Simulation summary

According to r2SCAN, B on Si's site in 3C-SiC (space group F-43m) (in its lowest form at each charge) (remark: not checked against measurements) has a minimum principal component of the elastic dipole tensor for q = 0 (positive = expansive) of -8.0 eV, an intermediate eigenvalue of the elastic dipole tensor in charge state 0 (positive for lattice expansion) of -8.0 eV and a maximum eigenvalue of the elastic dipole tensor P<sub>ij</sub> for q = 0 (positive = expansive) of -2.6 eV. At the B2GP-PLYP-D3(BJ)//ωB97X-D3(BJ) level, the gas-phase dissociation Co(iPr-amd) → Co + iPr-amd (iPr-amd: N,N'-diisopropylacetamidinato) (remark: not checked against measurements; spin-contaminated; an electronic state is unsure) shows a ΔE<sub>diss</sub>(0 K) of 2.66 eV. According to HSE06 on r²SCAN geometries, Nb-doped ZnO (P63mc, 6.25% of Zn sites substituted, 2.6×10²¹ cm⁻³) (periodic array of neutral dopants, at the undoped r2SCAN lattice, no spin-orbit coupling) (remark: this method missed its lab check) has an optical effective mass along the c axis (undoped host, rigid bands, same electron concentration) of 0.538 m_e and an in-plane (⊥ c) electron optical mass for the rigid-band host at equal carrier concentration of 0.557 m_e. According to transition-state theory on rev-vdW-DF2//r²SCAN+rVV10, the reaction SiH3(nBu) → SiH2(nBu)* + H* (SiH3(nBu) = butylsilane) on bare (110) face of tungsten (1.13 nm² cell, gas at 10 Pa) (remark: this method missed its lab check on sticking probabilities; an upper limit; no saddle was found) has a lg of the reactive collision probability at the surface at 250 °C of 0.0. At the LAK on r²SCAN geometries level, an O atom (bonded to 1 In, 2 Ga and 1 Zn; 3.23 Å from the defect) at an O vacancy holding one H (charge +1; as H on metal; the missing O was bonded to 1 In, 1 Ga and 2 Zn; nearest metals Ga at 2.0 Å, Zn at 2.2 Å, Zn at 2.4 Å, In at 3.0 Å and Ga at 3.1 Å) in InGaZnO<sub>4</sub> (amorphous) (remark: such values missed their lab check; a learned potential made the glass) shows a ¹⁷O quadrupole coupling C_Q (eQV_zz/h) of -2.44 MHz. According to ωB97M-V//PBE0-D3(BJ), the gas-phase reaction TaCl5 + H2 → TaHCl4 + HCl (remark: not checked against measurements) has a ΔH^‡ at 298 K for one step, referenced to isolated reactants of 116.1 kJ/mol, a single-step Gibbs energy of the transition state relative to separated reactants at 298 K and 1 bar of 149 kJ/mol, a single-step Gibbs energy of the transition state relative to separated reactants at 500 K and 1 bar of 172 kJ/mol and a single-step Gibbs energy of the transition state relative to separated reactants at 700 K and 1 bar of 196 kJ/mol. At the r²SCAN+rVV10 level, the reaction SiMe2(NMe2)2 → C6H17N2Si* + H* (by C-H scission; SiMe2(NMe2)2 = bis(dimethylamino)dimethylsilane) on bare (110) face of molybdenum (1.12 nm² cell) (remark: this method missed its lab check on barriers) shows a ΔE<sub>TS</sub> (vs. separated reactants) of -1.53 eV. At the r²SCAN with spin–orbit coupling + Boltzmann transport with a constant mean free path level, NiOZr<sub>3</sub> (space group Cmcm) (r2SCAN structure, axes a < c < b) (remark: the same calculation in r2SCAN missed its lab check) shows a Hall carrier concentration n<sub>H</sub> at 295 K (from the magnitude of the mean R<sub>H</sub>) of 3.91 ×10²² cm⁻³ and a Hall mobility at 295 K normalized to a 1 nm mean free path of 1.01 cm²/Vs. According to r²SCAN+rVV10, a full inhibitor layer of trimethoxy(propyl)silane (bound by Si(nPr)(OMe)3 + H* → SiC5H13O2* + CH4O) on amorphous Ta2O5 with 4.7 OH per nm² (1.27 nm² cell, 1.6 molecules per nm²) (remark: one patch of a glass that a learned potential made; the slab has a lower form) has a mean d(Si-O) of the bonds to the surface of 1.62 Å, an average Bader partial charge of the largest surface-bound fragment of a molecule of 0.87 e and a change in the surface-normal dipole moment per cell compared with the uninhibited surface, positive if its positive end is on the vacuum side of -0.06 e Å. At the rev-vdW-DF2 on r²SCAN+rVV10 geometries level, single Pb atom on freestanding pristine monolayer GaS (remark: the same calculation in r2SCAN+rVV10 missed its lab check) shows a maximum binding energy over all sites, relative to the free atom (positive = bound) of 0.81 eV and a saddle-point energy for passing through, measured from the free-atom limit of 1.90 eV. According to r²SCAN-D4//ωB97X-D3(BJ), the gas-phase dissociative ionization e⁻ + Si(NH2)(OMe)2 → Si(OMe)2⁺ + NH2 + 2 e⁻ (remark: not checked against measurements) has a thermochemical onset at 0 K of 10.85 eV. At the ωB97M-V/SMD//B3LYP-D4 with no outer waters level, Cu(C<sub>4</sub>H<sub>4</sub>NO<sub>2</sub>)(H<sub>2</sub>O)<sub>4</sub>⁺ (aq) (square pyramidal, doublet, ligand bound by 1 amide N; ligand, in any protonation state: succinimidate) shows an IAO net charge q(Cu) of 1.42 e, an intrinsic atomic orbital charge on the succinimidate ligand of -0.57 e, a mean q<sub>IAO</sub> per H₂O ligand of 0.04 e, a max q<sub>IAO</sub>(H) of 0.440 e and a spin population on Cu of 0.75. According to r2SCAN, Mg substituting for Si neighboring Al substituting for Si (Mg<sub>Si</sub>–Al<sub>Si</sub>) in low quartz (silicon dioxide) (charge -1, C1 symmetry) has an average distance between the defect Al atom and 3 neighboring O atoms of 1.712 Å, a d(O–O) at the defect of 1.519 Å and a net μ<sub>spin</sub> of 0 Bohr magnetons. According to ωB97M-V/C-PCM//B3LYP-D4, the aqueous cleavage of the Ge-Si bond of Ge(OSiH3)(SiH3)2-SiH3 (a cluster model of SiGe under its native oxide) by HF (3 further explicit waters, etchant at 1 mol/L, direct path with no adduct) (remark: this method missed its lab check; ωB97M-V's barriers for Ge and SiGe are far above those from measured etch rates) has a Gibbs free energy of activation ΔG‡ at 25 °C for the greatest climb from the reactants or any previously reached minimum of 164.9 kJ/mol and a log10(k<sub>Eyring</sub>/s⁻¹) per bond at 25 °C with 1 mol/L etchant of -16.1. According to rev-vdW-DF2//r²SCAN+rVV10, tricarbonyl(trimethylenemethane)ruthenium adsorbed on a full inhibitor layer of (dimethylamino)trimethylsilane (bound by SiMe3(NMe2) + H* → SiC3H9* + C2H7N; 2.5 per nm²) on amorphous Si<sub>2</sub>N<sub>2</sub>O surface terminated with 1.7 NH<sub>2</sub>, 3.4 OH and 3.4 NH groups per nm² (1.18 nm² cell) (remark: not checked against measurements; one patch of a glass that a learned potential made; the slab has a lower form) has an adsorption energy for molecular (undissociated) adsorption, negative if favourable of -0.36 eV. At the LDA level, Co at the Σ11 (332)[1-10] symmetric tilt grain boundary in fcc Cu (substituting for Cu, 3.34 solute atoms per nm²) (remark: the solute's site lies off the boundary plane) shows a Co dopant magnetic moment of 1.30 Bohr magnetons.